Crystal & Symmetry & Functional & Result \\
\hline
Sc$_{4}$SnC$_{2}$Te & P$\bar{6}$m2 & r2SCAN & N_3d(E$_{F}$) of Sc in states/(eV·Sc atom) 0.64; N_5s(E$_{F}$) of Sn in states/(eV·Sn atom) 0.026; N_5p(E$_{F}$) of Sn in states/(eV·Sn atom) 0.35; N_2p(E$_{F}$) of C in states/(eV·C atom) 0.028; N_5s(E$_{F}$) of Te in states/(eV·Te atom) 0.003; N_5p(E$_{F}$) of Te in states/(eV·Te atom) 0.29 \\
ordered Hf$_{0.5}$Ti$_{0.5}$Ga & P4/mmm & r2SCAN & interband imaginary permittivity ε″ at 3 eV 16; interband imaginary permittivity ε″ at 5 eV 11 \\